{"formula": "Sr2ZrPbO6", "sg": "Amm2", "xc": "PBEsol", "computed smallest direct gap [eV]": 1.317}
{"formula": "CdZnTe2", "sg": "R3m", "xc": "AM05", "formation enthalpy [eV atom⁻¹]": -0.30}
{"formula": "Ba2TiTaO6", "sg": "P4/mmm", "case": "-2.25% biaxial strain in the (001) plane", "xc": "MACE-MPA-0 (machine-learned potential)", "energy difference ΔE with respect to the unstrained lattice [meV per atom]": 14.57, "mean biaxial stress (tension positive) [GPa]": -7.814}
{"formula": "Mg3MnZn2O6", "sg": "P3m1", "case": "P3m1 order with 25% unlike pairs", "xc": "PBEsol", "remark": "not the ground state", "cell length a [Å]": 3.280, "c lattice constant [Å]": 15.53, "theoretical density [g/cc]": 4.068, "average nearest-neighbor distance [Å]": 1.982}
{"formula": "Hf2Ta3C5", "sg": "R-3m", "xc": "RPBE", "formation enthalpy [eV atom⁻¹]": -0.82}
{"formula": "WS2", "sg": "P63/mmc", "case": "+1% uniaxial strain along [11-20]", "xc": "PBE", "remark": "doubtful: it includes the strain energy of another functional's geometry", "energy difference ΔE with respect to the unstrained lattice [meV per atom]": -1.508}
{"formula": "LiMn2Te4", "sg": "Fd-3m", "case": "spins ferromagnetic", "xc": "r2SCAN", "remark": "doubtful: it includes the strain energy of another functional's geometry", "formation enthalpy [eV atom⁻¹]": -0.57}
{"formula": "NbSiC2", "sg": "P63mc", "xc": "PBEsol", "formation enthalpy [eV atom⁻¹]": 0.13}